First-principles data

Compound	Method	d(Mo-O) to the leaving ligand in the reactant [Å]	Total WMBO to the leaving ligand	Inverse compliance constant of the breaking bond [N/m]	QTAIM charge of the leaving ligand in the reactant [e]	Vertical bond dissociation energy, electronic energy only [kJ/mol]
gas-phase reaction Mo(OH)6 → Mo(OH)5 + OH	PBE0-D3(BJ)	1.947	0.80	268	-0.55	347